Computed values

TiP-type ZrP by GGA-PBEsol (remark: without LO-TO splitting) → highest-frequency Γ mode without LO–TO splitting 392 cm^-1
Li<sub>4</sub>YNbN<sub>4</sub> (space group P2/m) by GGA-PBEsol → direction-averaged hole mass m<sub>h</sub> (harmonic mean) 0.488 m₀